Computed values

LAK predicts that Ba2SiO4 (space group P21/m) (remark: doubtful: it includes the strain energy of another functional's geometry) has an enthalpy of formation of -3.22 eV per atom. In the lab, Ba2SiO4 (Pnma) shows a formation enthalpy of -549.03 kcal/mol (298 K).

DD-r²SCANH gives monoclinic ordered CdS₀.₄Se₀.₆ (space group Cm) a calculated largest spacing between adjacent energy levels near the Fermi level of 1.750 eV and a calculated E_LUMO − E_HOMO of 1.750 eV.

PET-MAD-S 1.6 (machine-learned potential) gives FrLiHgS2 (space group I-4m2) an elastic stiffness c44 of 15.47 GPa and a ν_VRH of 0.238.

DFT (LDA) gives monoclinic Au₆In₂Sn (space group C2/m) an enthalpy of formation of -0.13 eV per atom.